Compound & Symmetry & System & Method & Remark & Result \\
\hline
cubic Ca3PBr3 & Pm-3m & -1% uniaxial strain along [001] & PET-OMat-S (machine-learned potential) & - & mean atomic volume 29.1 Å³ per atom \\
tetragonal Cr4C5 & I4/m & - & DFT-PBEsol & without LO-TO splitting & highest Γ-point phonon frequency 701 1/cm \\
trigonal CaSiSeO6 & P312 & - & HISS+SOC & - & theoretical Eg^dir 7.093 eV; GH 85.97 GPa; isotropic Young's modulus in the Voigt–Reuss–Hill (VRH) scheme 216.6 GPa; elastic tensor component C11 385.7 GPa; elastic tensor component C12 133.6 GPa; elastic tensor component C13 62.41 GPa \\
orthorhombic Ni4CoMn & Pmmm & - & MEAM (force field) & - & mean atomic volume 11.2 Å³ per atom \\
MgSc2N & R-3m & - & MACE-MPA-0 (machine-learned potential) & - & mean atomic volume 17.8 Å³ per atom \\
orthorhombic MnNb2Zr & Immm & - & DFT-r2SCAN & - & lowest optical phonon frequency at Γ (imaginary shown as negative) 127.0 1/cm \\
ScMnNiPt & F-43m & - & DFT-PBEsol & - & net spin moment 1.11 Bohr magnetons per atom \\
cubic IrPbLiH6 & F-43m & - & DFT-r2SCAN & without LO-TO splitting & highest Γ-point phonon frequency 2039 1/cm \\
Pt4Ag & R-3m & - & PET-OMat-S (machine-learned potential) & without LO-TO splitting & highest Γ-point phonon frequency 174 1/cm \\
monoclinic In2CuAgS2Te2 & C2 & - & DFT-r2SCAN & - & mean atomic volume 27.2 Å³ per atom \\
tetragonal GaAu2CdBa & I-4m2 & - & DFT-r2SCAN & doubtful: two programs disagree under PBEsol & unit cell dimension c 11.83 angstrom \\
rhombohedral Ga2Zn2Al2Sr & R-3m & - & DFT-r2SCAN & - & theoretical energy gap 0.00 eV \\
MgCd5Se4Te2 & P31m & - & DFT-r2SCAN & - & theoretical energy gap 1.21 eV \\
cubic PtPdSi & F-43m & - & DFT (LDA) & - & formation energy per atom -0.72 eV atom⁻¹ \\
cubic Al4CdMgO8 & F-43m & - & mBEEF & - & formation energy per atom -2.97 eV atom⁻¹ \\
Ge3Si7 & Imm2 & - & DFT-r2SCAN & - & mean atomic volume 20.9 Å³ per atom \\